Hf2ZrSiO8 (space group I-4m2), -1.5% biaxial strain in the (001) plane | r2SCAN | harmonic average of the effective mass of holes over crystal directions 2.594 m_0 | energy relative to the unstrained structure 7.038 meV per atom | mean in-plane stress (negative in compression) -6.007 GPa
GeSiO4 (space group P21, monoclinic) | PBEsol | harmonic average of the effective mass of holes over crystal directions 2.655 m_0
Mg4GeSiO8 (space group P3m1, trigonal), -0.8% uniaxial strain along [0001] | WC | harmonic average of the effective mass of holes over crystal directions 3.552 m_0
LaAgTi2O6 (space group P4/mmm, tetragonal) | PBE (remark: doubtful) | harmonic average of the effective mass of holes over crystal directions 1.521 m_0